Computed values

We ran r2SCAN+U on monoclinic FeTaO₄ (iron(III) tantalate) [C2/m] and found that its site magnetic moment (max.) is 3.92 Bohr magnetons, its volume magnetization μ_0M is 0.00 T and its energy by which FM order is favored over the best competing order is -79 meV per magnetic atom. In experiments on FeTaO4 (P42/mnm), the ordered moment is 2.96 μB (for Fe, 77 K). We ran DFT-HSE06 on orthorhombic PbHfF₆ [Cmme] and found that its calculated direct gap E_g^dir is 6.64 eV. When orthorhombic B₄O₅F₂ [Pna2₁] is calculated with DD-r2SCANH, the calculated electronic band gap is 13.2 eV. When tetragonal Li₃CrO₄ (lithium chromate(V)) [I4̄2m] is calculated with r2SCAN+U, the formation enthalpy is -2.2 eV per atom. We ran DFT-r2SCAN on rhombohedral Ba₂NH (barium nitride hydride) [R3̄m] and found that its calculated direct gap E_g^dir is 1.61 eV. When tetragonal Zn₃MnS₄ [I4̄2m] is calculated with DFT-r2SCAN, the cell volume per atom is 20 Å³/atom. We ran DFT-r2SCAN on BaMg2In2N4 [P-3m1] and found that its D_calc is 5.65 g cm⁻³ and its atomisation energy per atom is 3.79 eV per atom. We ran DFT-r2SCAN on cubic Rb₂KLuF₆ [Fm3̄m] and found that its D_calc is 4.20 g cm⁻³, its energy above the convex hull of competing phases is 25 meV per atom and its atomisation energy per atom is 4.73 eV per atom. When CsCl-type ZrZn is calculated with DFT-PBE, the D_calc is 6.99 g cm⁻³, the energy above the convex hull of competing phases is -47 meV per atom, the atomisation energy per atom is 3.94 eV per atom and the total density of states (TDOS) at E_F is 0.20 per eV per atom. We ran DFT-HSE06 on RbAg2As [I41/amd] and found that its calculated electronic band gap is 0.9 eV. We ran r2SCAN+rVV10 on monoclinic Dy₃B₈S₁₁Cl₃ [P2₁/m] and found that its cell volume per atom is 20 Å³/atom. When monoclinic Ba₂LuBiO₆ [C2/m] is calculated with DFT-r2SCAN, the calculated direct gap E_g^dir is 2.47 eV. We ran r2SCAN with independent particles and HSE06's gap on monoclinic Ba₂LuNbO₆ [C2/m] (gap: HSE06, wavelength: 589, thickness: 500) and found that its ion-clamped dielectric constant within the independent-particle approximation (IPA) is 4.31. We ran DFT-r2SCAN on rhombohedral cadmium uranate and found that its G is 50 GPa and its Young's modulus E is 136 GPa. We ran r2SCAN+U on double perovskite Ba2NiMoO6 [Fm-3m] and found that its current spin polarization along the optimal direction is 0.0 %, its largest altermagnetic band splitting is 0.00 eV and its average AM spin splitting is 0.000 eV. When rhombohedral KYTe₂ [R3̄m] is calculated with r2SCAN+rVV10, the cell volume per atom is 35 Å³/atom.